First-principles data

formula, symmetry, method, result
K2S3, #36, HSE, high-frequency dielectric constant ε_∞ 3.62; refractive index n 1.90; birefringence 0.344; below-gap reflectance 0.097; electronic polarisability 14.6 Å³ per formula unit
Al2Cu2S3Te, #5, r²SCAN, largest longitudinal component of the piezoelectric stress tensor in any direction 0.13 C m⁻²; longitudinal d_max 1.4 pC/N; max. piezo charge constant d (shear mode) 2.4 pC/N; absolute value of the hydrostatic piezoelectric modulus d_h 0.3 pC/N; longitudinal g_max 18.4 mV m/N; maximum thickness-mode electromechanical coupling coefficient k_t² 0.2 %